With r²SCAN+rVV10, we obtain for monoclinic C10H20N2O6 in P21/c, No. 14 an n-type DOS effective mass of 20 m0, an effective density of states at the conduction band edge at 300 K of 2.3e+21 cm^-3, an E_CB2 − E_CB1 of 0.00 eV, a hole density-of-states effective mass of 26 m0, an effective density of states in the valence band at 300 K of 3.3e+21 cm^-3 and an energy separation ΔE to the next valence band of 0.00 eV.
Calculations on tetragonal KGdSe4 in P4/nbm, No. 125 with r²SCAN+rVV10 yield a calculated band gap of 0.8 eV.
With r2SCAN, we obtain for cubic MnRuRhSb in F-43m, No. 216 an antimony 5s occupation number per atom of 1.4, a centre of gravity of the occupied Sb 5s states with respect to the Fermi energy of -11.41 eV, an antimony 5p occupation number per atom of 3.3 and a centre of gravity of the occupied Sb 5p states with respect to the Fermi energy of -5.41 eV.
Calculations on Sr2AuSn3 in Cm with r2SCAN yield a bare intraband plasma frequency ħω_p of 2.89 eV, a minimum unscreened ħω_p over polarizations of 2.26 eV, a position of the lowest plasmon resonance of 12.06 eV, a total solar absorptance of an opaque surface of 43 %, a T_vis of a 10 nm film of 21 % and a bandwidth of hyperbolic dispersion of 0.00 eV.
Calculations on triclinic Nb4Ru5Ir in P-1, No. 2 with r2SCAN yield a ħω_p of 4.07 eV, a vF,rms of 4.13 ×10⁵ m/s, a product of electrical resistivity ρ and carrier mean free path λ of 13.3 ×10⁻¹⁶ Ω m², a lowest free-carrier plasma energy of 3.45 eV, a max. plasma freq. of 4.81 eV and a ρλ product along the best axis of 9.61 ×10⁻¹⁶ Ω m².
With r2SCAN, we obtain for monoclinic CoSn4Bi in C2/c, No. 15 a magnetisation μ0M of 0.048 T and a spin polarisation at the Fermi level of -13 %.
Calculations on orthorhombic CaGeSe2 in Pmc21, No. 26 with r2SCAN yield an electron effective mass along b of 0.19 m0, an effective electron mass in the a direction of 0.34 m0 and a conduction-band effective mass along c of 0.46 m0.
With r²SCAN + SOC, we obtain for tetragonal ordered Cd0.5Zn0.5Te in I-42d, No. 122 a valence-band ΔSO of 0.85 eV, an energy separation of the spin-split valence bands of 0.00 meV, an α (VB spin splitting) of 0.06 eV Å and a spin splitting of the conduction band of 0.00 meV.